[GAM] Ba4SnGeBi4 (space group Cm, no. 8): Ba2GeBi2–Ba2SnBi2 mixing energy (C2/m endmembers as reference) = 2.083 meV atom⁻¹